Ta2PtC [R-3m]; r2SCAN meta-GGA; interband ε$_{2}$ at 3 eV: 15; interband ε$_{2}$ at 5 eV: 11